At the SCAN+rVV10 level, In2Ga3P3S3 (Pmm2, no. 25) (remark: doubtful: it includes the strain energy of another functional's geometry) shows a formation energy of -0.6 eV per atom.

According to DFT (r2SCAN), cadmium magnesium sulfide (CdMg2S3) (Cc, no. 9) has a mean electronic relative permittivity of 4.245 and a long-wavelength refractive index (mean over directions) of 2.060.

According to DFT (r2SCAN), intermetallic PtCu2Ga (P4/mmm, no. 123) (remark: doubtful: differences from other cells or methods may come from unequal k-meshes, smearings or other settings; without LO-TO splitting) has a highest zone-center phonon of 222 cm⁻¹.

At the r²SCAN+D3(BJ) level, RaSrPd2O6 (P3m1) shows a static dielectric constant of 15.

According to hybrid DFT (HSE06), MgRuO4F (C2/m, no. 12) has a volume of 16 Å³ per atom.

According to PBE0+SOC, LiInTe2 (P-3m1) (at 6 GPa) has a volume of 24 Å³ per atom.

At the PET-MAD-S 1.6+D3(BJ) (machine-learned potential) level, Ag2SnGeBr6 (R3) shows a bulk modulus of 15 GPa.

At the PET-OMAD-S (machine-learned potential) level, LiZrCu4 (F-43m) shows a lowest optical phonon at the zone centre (negative if imaginary) of 107.5 cm⁻¹.